Simulation summary

Compound  Space group  System  Method  Result
AlCs2Cl5  P4/mmm, #123  -  r2SCAN  conduction-band effective mass 0.57 mₑ
V2SiMoC4  P3m1  -  PET-OMat-S (machine-learned potential)  volume per atom 11.6 Å^3/atom
Nb$_{2}$RuNi  P4/mmm  -  HSE06  calculated band gap E$_{g}$ 0.00 eV
Zr$_{2}$PdSb$_{3}$  P$\bar{4}$m2  -  r2SCAN  cell length a 3.955 Å; c lattice constant 8.649 Å; ρ 8.031 g/cm3; mean NN distance 2.914 Å; minimum first-shell coordination distance d$_{min}$ of Zr 2.973 Å; maximum first-shell Zr–neighbour separation r$_{max}$ 3.105 Å
SrSnSe$_{2}$  Cm  -  HSE06  conduction-band effective mass 0.21 mₑ
LiInP  P$\bar{3}$m1  -  PBEsol  m$_{h}$* (harmonic average over directions) 0.163 mₑ; modulus of rigidity (Hill average) 33.23 GPa; polycrystalline Young's modulus (Hill) 81.81 GPa; single-crystal elastic constant C11 99.81 GPa; single-crystal elastic constant C12 24.18 GPa
In$_{5}$B$_{2}$NSb$_{6}$  R3m  -  PBEsol  average DOS within approximately ±0.4 eV of the Fermi level 0.225 states/eV per atom
Pt$_{2}$Al  Fm$\bar{3}$m  -  HISS  average DOS within approximately ±0.2 eV of the Fermi level 0.249 states/eV per atom; mean Fermi velocity ⟨v$_{F}$⟩ 11.63 10⁵ m/s
Cu$_{2}$GeO$_{3}$  Cc  -  r2SCAN  m$_{h}$* (harmonic average over directions) 3.554 mₑ
Cs2SnHgBr6  R-3  +1.2% biaxial strain in the (0001) plane  GW (G₀W₀@HSE06)  calculated band gap E$_{g}$ 1.37 eV
xenon  P6$_{3}$/mmc  P = 3 GPa  optB86b-vdW  lowest zone-centre optic mode frequency (negative when imaginary) 40.07 1/cm
NaAlS$_{2}$  R$\bar{3}$m  -  PET-MAD-S 1.6 (machine-learned potential)  formation energy -1.15 eV atom⁻¹